Simulation summary

HSE06-D3(BJ)//r2SCAN+rVV10 with a ωB97M-V cluster correction predicts that the etch step (*Si)2(*SiI)SiI + H2O(g) → (*Si)2SiI(OH) + *SiHI (H2O breaking the Si-Si dimer bond) on I-terminated Si(100)-(2×1) (one I per dimer atom) (A_cell = 1.18 nm²) (remark: r2SCAN+rVV10 missed its lab check on barriers; a higher saddle may lie on the way; a lower path may exist; includes the strain of a crowded layer) has an energy barrier from the adsorbed reactants to the transition state of 2.42 eV, an energy of the transition state with respect to the infinitely separated reactants of 2.25 eV and an activation energy of the reverse reaction of 1.70 eV.
DD-r2SCAN + one-dimensional multiphonon theory with HSE06 coupling predicts that the complex formed by a P atom occupying a C lattice site and interstitial H (P_C–Hᵢ) in 4H-SiC (quasi-cubic (k) C site, total magnetic moment 0 μB for q = +2 and 1 μB for q = +1, metastable configuration for q = +1) (remark: one charge is never the lowest (negative U); it has rearranged away from the named sites; the pair isn't bound at some charges; from an extrapolated curve; near or past the s-wave limit, so it only shows fast capture; such values missed their lab check badly, and real capture can be far faster) has a direct MPE electron capture cross section at 300 K (initial charge +2) of 7.4e-13 cm².
r2SCAN+rVV10 predicts that the etch step *Zn + *SH + HF(g) + H2O(g) → *Zn-F + H2O(g) + H2S(g) (HF turning SH into H2S, with H2O as the proton's relay) on zinc-blende ZnS(110), with one H2S for each top Zn, a third of them split into SH and H (1.22 nm² cell) (remark: not checked against measurements; the reference surface relaxed to a lower form) has a ΔEco-ads of the two molecules prior to reaction (negative means binding) of -1.20 eV and an energy of the separated products relative to the separated reactants, at the most favourable site found of 0.12 eV.
r2SCAN on r2SCAN+rVV10 geometries predicts that HfS₂ (P-3m1) with 2.08% of the S sites occupied by N (6.2×10²⁰ cm⁻³) (bulk layered compound, periodic impurities in the neutral charge state, lattice vectors from r2SCAN+rVV10 before doping, SOC off) (remark: the same calculation in HSE06 missed its lab check) has a calculated bandgap shift upon doping, measured between the host-like band edges of 0.092 eV.
a mean-field microkinetic model on rev-vdW-DF2 (worse than guessing on published processes) predicts that thermal ALD of CoSi2 on Co/Si-terminated CoSi2(110) from Co2(CO)8, then SiH2Cl2 (doses: 10 Pa for 2 s then 100 Pa for 10 s, with 5 s purges) (remark: this model missed its lab check; growth from the precursor alone may be false; the model has no sink for the precursor's carbon, so any that stays limits growth; some by-products' volatility is assumed; saturation is unsure, as dense layers rebuild the surface; self-limited growth, off the film's composition, with solid C favoured) has a net Co atom uptake per ALD cycle at 100 °C of 2.9 atoms/nm² and a net Si atom uptake per ALD cycle at 100 °C of 3.0 atoms/nm².
r²SCAN predicts that a Ga atom (bonded to 5 O; 3.35 Å from the defect) at an O vacancy holding one H (charge -1; as H on metal; the missing O was bonded to 2 In and 2 Ga; nearest metals Ga at 1.6 Å, Ga at 1.7 Å, In at 2.5 Å, In at 2.9 Å and In at 3.5 Å) in amorphous phase of In-Ga-Zn-O with 3:2:1 cation stoichiometry (remark: such values missed their lab check; a learned potential made the glass; metals trap two of the electrons, and in HSE06 such forms are almost never as stable as charge +1; includes a lasting rearrangement of the glass) has a ⁷¹Ga C_Q of -21.5 MHz and an EFG asymmetry parameter η of 0.28.
HISS + one-dimensional multiphonon theory with HSE06 coupling predicts that P on N's site next to interstitial Ga in wurtzite GaN [P63mc] (net spin 1 μB at charge +2 and 0 μB at charge +1) (remark: one charge is never the lowest (negative U); depends on where the coupling is taken; such values missed their lab check badly, and real capture can be far faster) has a direct non-radiative multiphonon capture cross-section for holes at 300 K, defect initially in charge state +1 of 2.7e-22 cm².
r²SCAN predicts that ZrO₂:(Sc,Cl) in the polar Pca2₁ phase, 6.25% cation-site Sc and 3.12% anion-site Cl (mechanically free, single Zr₃₀Sc₂O₆₂Cl₂ SQS, monodomain, long axis as 1, polarization as 3, sign of P taken from the fluorite reference) (remark: not checked against measurements) has a piezoelectric strain coefficient d33 of -3.0 pm/V, a piezoelectric strain coefficient d31 of -4.9 pm/V, a piezoelectric strain coefficient d32 of -3.2 pm/V, a piezoelectric strain coefficient d15 of -5.1 pm/V, a piezoelectric strain coefficient d24 of 8.1 pm/V and a clamped-film piezoelectric coefficient d33,f along c of -5.16 pm/V.
HSE gives the complex formed by a C atom occupying an O lattice site and an Y atom occupying a Hf lattice site (CO–YHf) in ferroelectric orthorhombic HfO₂ (charge state 0, total spin 1/2, O site with CN = 4 (avg. O–Hf 2.18 Å), point group ≈ C1) (remark: the electron may be partly the host's own) an integrated spin density summed over all C sites of 0.66 electrons, an integrated spin density summed over all Hf sites of 0.08 electrons, an integrated spin density summed over all O sites of 0.23 electrons and an integrated spin density summed over all Y sites of 0.03 electrons.
rev-vdW-DF2 predicts that the reaction CH2C* → CHC* + H* on Rh(100) (remark: not checked against measurements) has a reaction energy with each species adsorbed separately of -0.15 eV.
HSE gives oxygen interstitial (O_i) in a-In-Ga-Zn-O with In:Ga:Zn = 4:1:1 (site hosting a peroxo group at defect charge 0, one O bound to two In (2.15, 2.37 Å) and the other to three In (2.15, 2.28, 2.38 Å)) (remark: a learned potential made the glass; not checked against measurements, and a related check on crystals missed; the RPA puts such levels lower in energy; one site in one model; includes a lasting rearrangement of the glass) a (0/2-) CTL below the CBM of 0.80 eV.
PBEsol ΔSCF on r2SCAN+rVV10 geometries gives an Al atom (in CH3AlCl; bonded to C and Cl, and to 2 Cl of the surface) of reacted AlMe2Cl (split into CH3AlCl2 (with Cl from the slab, on Cl) and CH3 (on Si)) on (2×1)-reconstructed Si₀.₅Ge₀.₅(100) with each dimer atom capped by a single Cl (surface coverage 0.82 nm⁻²) (remark: its lab check passed, but had no case like this; one random arrangement of the alloy; its calibration, in a metal, may not carry over; other products may be lower) an Al 2p3/2 core ionization energy (relative to the vacuum level of the surface with no adsorbate, calibrated using one experimental peak) of 79.50 eV.
HSE06 + one-dimensional multiphonon theory predicts that the complex formed by a Hf atom occupying an Al lattice site and a N vacancy (HfAl–VN) in AlN (spin-polarized, total moment 2 μB at charge state 0 and 1 μB at charge state -1) (remark: the carrier changes its orbital on the way; from an extrapolated curve; such values missed their lab check badly, and real capture can be far faster) has a direct MPE electron capture cross section at 300 K (initial charge 0) of 1.3e-18 cm², a direct MPE electron capture cross section at 150 K (initial charge 0) of 1.4e-18 cm², a direct MPE electron capture cross section at 450 K (initial charge 0) of 1.7e-18 cm², an electron trapping coefficient at 300 K via direct multiphonon emission, trap charge state 0 prior to capture of 2.9e-11 cm³/s and an apparent activation energy for thermally activated electron capture, from σn(T) near 300 K, capture at charge 0 of 0.01 eV.
r2SCAN+rVV10 on rev-vdW-DF2 geometries predicts that an ordered monolayer of the alkyne C20H38 (R-C≡CH → RCC* + ½ H2, R = octadecyl) on bare (111)-oriented nickel surface (areal density 4.81 nm⁻², 1-molecule supercell) (remark: not checked against measurements) has a ΔE_rxn per molecule (vs uncoated surface + gas, negative if favourable) of -3.41 eV and a Φ_bare of 5.01 eV.
HSE gives Li on Zn's site next to Mg on Zn's site in wurtzite ZnO [P63mc] (charge 0, spin 1/2, about Cs symmetry, nucleus: Zn with 4 O at 1.93 to 2.02 Å, 2.02 Å from the atom with the most spin) (remark: the isotropic part lacks core polarization) a ⁶⁷Zn Fermi contact parameter a of -19.6 MHz and a Zn-67 anisotropic HFCC A_dip (A∥ = A_iso + 2A_dip) of 2.45 MHz.
ωB97M(2) with measured sublimation enthalpies and rev-vdW-DF2's formation energy of the solid predicts that the reaction MoH2Cp2(g) + 2 SiH3CH3(g) → MoSi2(s) + 12/5 CpH(g) + 24/5 H2(g) (remark: the same calculation in ωB97M-V missed its lab check) has a reaction enthalpy at 298 K of 0.31 eV.
GGA-PBEsol gives Ge at the (11-22)[1-100] symmetric tilt grain boundary in hcp Ru (one solute atom per 0.95 nm²) (remark: the same calculation in r2SCAN missed its lab check) a segregation energy at the preferred site with respect to the substitutional position in bulk Ru (negative = exothermic) of -0.38 eV.
HSE06 on r2SCAN geometries gives heavily doped AlSb (F-43m) with 3.12% substitution of Al by Zn ([Zn] = 5.4×10²⁰ cm⁻³) (periodically arranged neutral impurities, cell dimensions from r2SCAN+rVV10 for the undoped crystal, no spin-orbit interaction) (remark: not checked against measurements) a doping-induced valence band edge shift (aligned at the host cores) of 0.103 eV, an unfolded spectral weight of the valence band maximum of 97 %, a Zn share of the VB edge of 1.4 %, a CBM shift upon doping, with host-core alignment of 0.051 eV, a Bloch spectral weight of the CB edge of 99 % and an atom-projected weight of Zn at the conduction band edge EC of 0.7 %.
LC-ωPBE-D3(BJ)/SMD//B3LYP-D4 predicts that aqueous acid attack by H₃O⁺ on cluster-modeled CdSe (Cd(OH)(H₂O)₂-SeH) with hydrolytic Cd-Se bond rupture (reactants plus 3 explicit H2O, etchant conc. 1 M, hydrolysis route) (remark: this method missed its lab check; the change with temperature is unreliable; a structure keeps a stray imaginary mode; the metal has fewer neighbors than in many solids, so may react far more easily than its film; the metal may hold too few waters; ωB97M-V's barriers on metals are below measured ones) has a log10 of the Eyring rate constant per bond (s⁻¹) at 80 °C and 1 M etchant of 5.6 and a log10 of the Eyring rate constant per bond (s⁻¹) at 160 °C and 1 M etchant of 7.0.
r²SCAN predicts that the V_Al–B complex in cubic Mo₃Al [Pm3̄n, #223] (remark: not checked against measurements) has a log10 of the vacancy concentration per host atom required to trap 50% of the B at 100 °C of -60.8, a log10 of the vacancy concentration per host atom required to trap 50% of the B at 400 °C of -33.9 and a log10 of the vacancy concentration per host atom required to trap 50% of the B at 800 °C of -21.5.
r²SCAN gives an O atom (bonded to 1 Ga and 2 Zn; to 1 Ga and 3 Zn without the defect; 3.13 Å from the defect) at an O vacancy holding two H (charge 0; as two H on metals; the missing O was bonded to 2 Ga and 2 Zn; nearest metals Ga at 2.2 Å, Ga at 2.4 Å, Zn at 2.5 Å, Zn at 2.6 Å and Ga at 3.6 Å) in amorphous Ga-Zn oxide (Ga:Zn = 2:1) (remark: not checked against measurements; a learned potential made the glass; with the core hole its sign may differ) an O 1s BE shift (initial state only) vs. mean O BE of the defect-free film of -0.49 eV and a defect-induced initial-state shift in the O 1s binding energy of the same atom of -0.31 eV.
a mean-field microkinetic model on r2SCAN+rVV10//rev-vdW-DF2 (worse than guessing on published processes) gives thermal ALD of NiSi on Ni/Si-terminated NiSi(010) (axes b < a < c) from Ni(dmap)2, then SiCl4, then H2 (doses: 10 Pa for 2 s then 100 Pa for 10 s then 100 Pa for 10 s, with 5 s purges, dmap: 1-dimethylamino-2-propoxide) (remark: this model missed its lab check; growth from the precursor alone may be false; the precursor already loosens a ligand as it lands; the model has no sink for the precursor's carbon, so any that stays limits growth; saturation is unsure, as dense layers rebuild the surface; unlimited, CVD-like growth from an endless supply of gas, off the film's composition, with solid SiO2 favoured) a net Ni atom uptake per ALD cycle at 400 °C of 55 atoms/nm² and a net Si atom uptake per ALD cycle at 400 °C of 0.13 atoms/nm².
ωB97M-V//ωB97X-D3(BJ) predicts that an intermediate of the gas-phase silylation Ir(EtCp)(CO)2 + SiH4 → Ir(SiH3)(CO)2 + EtCpH (singlet, whose only reacting bonds are the old Ir-C and the new Ir-Si; EtCpH: 1-ethylcyclopentadiene) (remark: not checked against measurements) has an enthalpy change from the free reactants at 298 K of 15.9 kJ/mol.
r2SCAN+rVV10 gives a surface O atom (bonded to 2 Ti; 1.5 Å below the adsorbate-free surface's top heavy atom) beside intact adsorbed TiCl4 on hydroxylated anatase TiO2(001), with 4.7 terminal OH per nm² (coverage 0.78 per nm²) (remark: the real surface's full reconstruction is left out; a bond of the surface opens) a shortest O–Ti bond length of 1.77 Å and a longest O–Ti bond length of 1.86 Å.
RPBE predicts that host Al-O bond close to the interface of an amorphous Al₂O₃ film on amorphous SiO₂ (0.6 Å into the amorphous Al2O3 from interface 1, total charge 0, reaction: among the atoms of Al-O + HF, a step that breaks Al-O, Al-O, Al-F and O-H and forms Al-F, Al-F, O-H and O-H) (remark: one path at one site in one model; not checked against measurements) has an energy change from the isolated neutral site and gaseous HF to the initial state of -0.42 eV and an EFS − E(site⁰) − E(HF, gas) of -0.32 eV.
r2SCAN on a learned potential's geometries predicts that an extra Cl atom in amorphous Al60Ti40 (mean over cells) (remark: the chain of hops may not join up in DFT; a learned potential made the glass) has a mean hop length along the easiest endless path of 1.3 Å.
r²SCAN predicts that cleavage along the (111) plane of cubic ZnSe [F4̄3m, #216] (split across an interplanar gap of 2.45 Å, exposing zinc on one face and selenium on the opposite face) has a rigid decohesion energy at an opening of 0.15 Å of 0.063 J m⁻², a rigid decohesion energy at an opening of 0.3 Å of 0.211 J m⁻², a rigid decohesion energy at an opening of 0.45 Å of 0.400 J m⁻², a rigid decohesion energy at an opening of 0.6 Å of 0.604 J m⁻², a rigid decohesion energy at an opening of 0.8 Å of 0.877 J m⁻² and a rigid decohesion energy at an opening of 1.05 Å of 1.196 J m⁻².
GGA-PBEsol gives a single Mn adatom on bare MgO(100) (remark: the same calculation in r2SCAN+rVV10 missed its lab check on barriers) a ΔE_hop, easy direction of 0.519 eV.
HSE predicts that interstitial C (Cᵢ) in alpha-SnO has a minimum C–O interatomic distance in charge state +2 of 1.28 Å.
HSE06 on r2SCAN+rVV10 geometries gives tetragonal (P42/nmc) HfO2 with Y on 9.38% of the cation sites and V on 9.38% of the cation sites (stress-free, one quasi-random Hf26Y3V3O64 cell) (remark: not checked against measurements) a calculated bandgap energy (counting any defect levels) of 3.56 eV.
r2SCAN molecular dynamics gives one impact of a neutral 50 eV Ar atom on low-cristobalite SiO₂(101) functionalized with 2.4 Me3SiO and 2.4 OH per square nanometre (incident along the normal, on a line that passes 1.79 Å from H 0.4 Å above the top and 1.19 Å from H 0.1 Å below the top, slab at 0 K, depths below the host's highest atom, negative above it) (remark: the slab is thin for this impact; one trajectory, not a mean) a projectile depth at 423 fs of 4.49 Å.
harmonic transition-state theory on rev-vdW-DF2 predicts that H loss from adsorbed Ni(CH₂CHCH₂)₂ to give Ni(CH₂CHCH₂)(CH₂CHCH)* and H* on Al/Ni-terminated NiAl(110) with 12.8 atoms/nm² of predeposited Al (slab cell with a surface area of 0.94 nm²) (remark: this method missed its lab check on clean surfaces' barriers; the surface itself rearranges; may be too fast, as any rise to the separated fragments isn't counted) has a log10 of the forward rate constant in s⁻¹ at 200 °C of 4.5, a log10 of the forward rate constant in s⁻¹ at 300 °C of 5.9, a log10 of the forward rate constant in s⁻¹ at 400 °C of 7.0 and a log₁₀ of the surface reaction probability per collision from the gas phase at 300 °C of 0.0.